Computed values

With r²SCAN+rVV10, we obtain for monoclinic Tl₂PtI₅ [P2/m] a magnetic moment of 0.00 Bohr magnetons per atom.
With DFT-r2SCAN, we obtain for hexagonal Mg₃BN₃ [P6₃/m] a magnetic moment of 0.00 Bohr magnetons per atom.
With DFT-r2SCAN, we obtain for TmFe2O4 [R-3m] (remark: 4f moments left out; the magnetic order is undecided) a magnetic moment of 0.00 Bohr magnetons per atom.
Calculations on tetragonal Mg₂SnP₂Te [I4̄m2] with r²SCANh yield a magnetic moment of 0.00 Bohr magnetons per atom.
Calculations on orthorhombic LiAgB₂S₅ [C222₁] with DFT-r2SCAN yield a magnetic moment of 0.00 Bohr magnetons per atom.
Calculations on orthorhombic MgHf₂O₅ [Imm2] with DFT-HSE06 yield a magnetic moment of 0.00 Bohr magnetons per atom.
Calculations on Y2Hg [Pnma] with DFT-r2SCAN yield a magnetic moment of 0.00 Bohr magnetons per atom.
With DFT-PBE, we obtain for LaOsSi3 [I4mm] a magnetic moment of 0.00 Bohr magnetons per atom.
With DFT-r2SCAN, we obtain for tetragonal BaBe₂As₂ [I4/mmm] a magnetic moment of 0.00 Bohr magnetons per atom.
Calculations on orthorhombic BaNiO₂ [Cmcm] with r²SCAN+U yield a magnetic moment of 0.00 Bohr magnetons per atom.
Calculations on triclinic ZnBeB₂O₅ [P1̄] with r²SCAN+rVV10 yield a magnetic moment of 0.00 Bohr magnetons per atom.
Calculations on monoclinic Rb₂Ac₂ZnTe₅ [C2/m] with r²SCAN+rVV10 yield a magnetic moment of 0.00 Bohr magnetons per atom.
With DFT-r2SCAN, we obtain for wurtzite-stannite Ag₂ZnGeS₄ a magnetic moment of 0.00 Bohr magnetons per atom.
Calculations on monoclinic MgCrSi₂O₆ [C2/c] with r²SCAN+U+rVV10 yield a magnetic moment of 0.00 Bohr magnetons per atom.
With r²SCAN+rVV10, we obtain for orthorhombic Rb₂Ag₂SiS₄ [Fddd] a magnetic moment of 0.00 Bohr magnetons per atom.
Calculations on cubic TmCu₄Au [F4̄3m] with DFT-r2SCAN (remark: 4f moments left out) yield a magnetic moment of 0.00 Bohr magnetons per atom.
With DFT-r2SCAN, we obtain for rhombohedral AgScTe₂ [R3̄m] a magnetic moment of 0.00 Bohr magnetons per atom.
Calculations on monoclinic LaAcNiGaO₆ [Cm] with r²SCAN+U yield a magnetic moment of 0.10 Bohr magnetons per atom.
Calculations on tetragonal SmHg₂Ga₂ [I4/mmm] with DFT-r2SCAN (remark: 4f moments left out) yield a magnetic moment of 0.00 Bohr magnetons per atom.
With DFT-r2SCAN, we obtain for orthorhombic PbLuO₂F [Pnma] a magnetic moment of 0.00 Bohr magnetons per atom.
Calculations on Bi4O4TeCl [Cmmm] with r²SCAN+rVV10 yield a magnetic moment of 0.00 Bohr magnetons per atom.
With DFT-r2SCAN, we obtain for Pb3Ti4F18 [R-3] (remark: the magnetic order is undecided) a magnetic moment of 0.16 Bohr magnetons per atom.
With r²SCAN+rVV10, we obtain for tetragonal RbF·2H₂O [I4/mcm] a magnetic moment of 0.00 Bohr magnetons per atom.
Calculations on Y5Mg7Ga4Si2 [Pmm2] with DFT-r2SCAN yield a magnetic moment of 0.00 Bohr magnetons per atom.